Simulation summary

- orthorhombic lithium thioantimonate (No. 31): a switching path (energies and Berry phases in r²SCAN+rVV10) intrinsic ferroelectric switching field Esw 34.2 MV/cm, ideal switching-to-depolarizing field ratio Esw/E_dep (E_dep = P/ε_0) 5.19 %
- orthorhombic lead monoxide (No. 31): a switching path (energies and Berry phases in r²SCAN+rVV10) intrinsic ferroelectric switching field Esw 1.1 MV/cm
- trigonal Cd5O4(OH)2 (No. 164): a symmetry test for polarity (on r²SCAN+D4's structure) intrinsic ferroelectric switching field Esw 0.0 MV/cm
- H2O (I41md): a switching path (energies and Berry phases in r²SCAN+rVV10) intrinsic ferroelectric switching field Esw 59.4 MV/cm